{"formula": "the gas-phase reaction W((CH3)3CN)2(N(CH3)2)2 → W((CH3)3CN)2(CH3NCH2) + HN(CH3)2", "xc": "ωB97M-V//PBE0-D3(BJ)", "remark": "not checked against measurements; a species has a lower, rearranged form", "reaction enthalpy at 298 K [kJ mol⁻¹]": 270.0}
{"formula": "wurtzite aluminium nitride", "case": "substitutional Pt on the Al site (Pt_{Al}), defect charge -3, Pt in a relaxed off-site position, scattering by free carriers excluded, 1e20 defects per cm³", "xc": "r2SCAN + T-matrix and Boltzmann transport", "remark": "this method missed its lab check on dopants that give free carriers; the defect's scattering is probably a little low", "mean defect scattering rate of 2 THz phonons [ns⁻¹]": 490, "mean defect scattering rate of 3 THz phonons [ns⁻¹]": 330, "mean defect scattering rate of 4 THz phonons [ns⁻¹]": 65, "mean defect scattering rate of 6 THz phonons [ns⁻¹]": 170, "mean defect scattering rate of 8 THz phonons [ns⁻¹]": 210, "mean defect scattering rate of 12 THz phonons [ns⁻¹]": 190}
{"formula": "fluorine-terminated bixbyite-type Y2O3(111) with a F surface density of 3.1 nm⁻²", "case": "reaction Y* + 3 F* + 3 HCl(g) → Y vacancy + YCl3(g) + 3 HF(g) at a top Y atom (originally bonded to 3 O and 3 F), 1.94 nm² supercell", "xc": "r2SCAN+rVV10", "remark": "this method missed its lab check on which materials etch", "ΔE_rxn per atom removed (overall reaction) [eV]": 8.86}
{"formula": "dititanium nitride", "sg": "P42/mnm", "case": "substitutional Mo on the Ti site (Mo_{Ti})", "xc": "r²SCAN", "remark": "not checked against measurements", "solution energy of Mo relative to bulk Mo and bulk Ti [eV]": 1.37}